Calculations on the (010) face of Mo2W3 (Fmmm, #69) (film thickness 4.5 Å) with DFT (PBEsol) yield a density of states within about 0.2 eV of the Fermi energy of 0.924 states/eV per atom. Calculations on the (110) face of Ti2HfN3 (I4/mmm, #139) (film thickness 4.3 Å) with PET-MAD-S 1.6 (machine-learned potential) yield a surface energy per unit area of 1.54 J/m2. Calculations on the (100) surface of CuS2 (Pnnm) (7.1 Å film) with DFT (PBE) yield a surface energy per unit area of 0.44 J/m2. With MACE-MPA-0+D3(BJ) (machine-learned potential), we obtain for TiZrMgO5 (Amm2, #38) a V/N of 12.7 A^3/atom. With MACE-MPA-0 (machine-learned potential), we obtain for the (110) face of molybdenum (Mo) (film thickness 15.4 Å) a surface energy per unit area of 2.76 J/m2. Measurements on Mo (Im-3m) find a mean surface energy of 1.96 J/m² (solid-vapor, at the melting point). With HSE06@PBE, we obtain for the (010) face of AlGaInP3 (Cm, #8) (film thickness 7.9 Å) a calculated direct gap Eg,dir of 2.264 eV. With DFT (PBE), we obtain for the (001) face of o-zirconium ruthenium phosphide (film thickness 3.6 Å) (remark: doubtful: it includes the strain energy of another functional's geometry) a surface energy per unit area of 2.18 J/m2. Calculations on Cs2Se3 (Cmc21) with MACE-MPA-0 (machine-learned potential) yield an enthalpy of formation of -0.85 eV per atom.